DFT results

Gd2Be2GeO7 in P-421m by r²SCAN -> Gd 5d orbital occupancy per atom 1.1, occupied Gd 5d band centre relative to the VBM -2.24 eV, Gd 4f orbital occupancy per atom 7.1, occupied Gd 4f band centre relative to the VBM -2.08 eV, Ge 4s orbital occupancy per atom 0.5, occupied Ge 4s band centre relative to the VBM -7.16 eV